Simulation summary

| crystal | symmetry | theory | mean atomic volume [Å3/atom] |
|---|---|---|---|
| MoPt2Al4 | R-3m, No. 166 | HSE06 | 15.5 |
| Fe2InTaO6 | R3, No. 146 | PET-OMat-S (machine-learned potential) | 12.0 |